With DFT-HSE06, we obtain for tetragonal Nb3 W5 in I-4m2 a theoretical band-gap energy of 0.00 eV.

With DFT (LDA), we obtain for Mg2CdO3 in P-3m1 (-0.8% biaxial strain in the (10-10) plane) an energy relative to the unstrained structure of 1.409 meV atom⁻¹ and a mean in-plane stress σ∥ (positive = tensile) of -2.757 GPa.

Experimentally, TeO2 (amorphous) has an optical gap of 3.37 eV. Calculations on orthorhombic tellurium dioxide in Fdd2 with revTPSS yield a theoretical band-gap energy of 3.31 eV.

Calculations on orthorhombic Ca1 Lu1 Rh2 in Cmmm with DFT-PBEsol yield an electronic DOS in a window of about ±0.4 eV centered on the Fermi energy of 0.367 states/eV per atom and a maximum zone-centre vibrational frequency of the computational cell of 236.1 cm-1.

Calculations on monoclinic Fe1 Ir3 Rh1 in Cm with DFT-HSE06 (remark: not the ground state) yield a volume per atom of 13.7 Å³ per atom.

Calculations on cubic strontium hexafluoroplumbate in Fm-3m with HSE06+BSE yield a ground-state direct-exciton binding energy of 3.364 eV, a lowest optically allowed excitonic transition energy of 3.474 eV and a n_BSE(589 nm) of 1.504.

Calculations on tetragonal Ca1 Ga1 P1 in P4/nmm with PBEsol+D3(BJ) yield an E_f of -0.73 eV per atom.

With DFT (LDA), we obtain for hexagonal Ca1 Ge1 Zn1 in P6_3mc (at 0.5 GPa) (remark: without LO-TO splitting) a highest optical phonon frequency at Γ of 253 cm-1.